Simulation summary

crystal; system; functional; remark; indium-115 quadrupolar coupling C_Q [MHz]
InGaZnO₄ in the amorphous state; "In atom (bonded to 5 O; 3.94 Å from the defect) at an O vacancy holding one H (charge +1; as H on metal; the missing O was bonded to 2 In, 1 Ga and 1 Zn; nearest metals Ga at 2.0 Å, In at 2.3 Å, Zn at 2.3 Å, In at 2.4 Å and Zn at 3.3 Å)"; HSE06 on r2SCAN geometries; "such values missed their lab check, which had only other elements; a learned potential made the glass"; -235